Crystal	System	Method	Remark	C 1s XPS binding energy referred to the vacuum level of the surface before adsorption and calibrated to a single measured peak [eV]
H–Si(100)(2×1) with one Si–H bond per dimer atom	C atom (in C2H5O; bonded to 3 H and C) of reacted MeCHO (turned into C2H5O (with H from the slab, on Si)), adsorption density 0.85 nm⁻²	HSE06 ΔSCF on r2SCAN+rVV10 geometries	other products may be lower	289.65
α-cristobalite SiO2(101) with 4.9 single silanols per nm²	C atom (in a molecule with no bond to the surface; bonded to H, 2 C and Ru; C-C 1.41 to 1.42 Å, C-Ru 2.22 Å; one of 6 alike) of intact adsorbed (benzene)(1,3-cyclohexadiene)ruthenium, coverage 0.61 per nm²	r2SCAN ΔSCF on r2SCAN+rVV10 geometries	its lab check passed, but had no case like this	290.39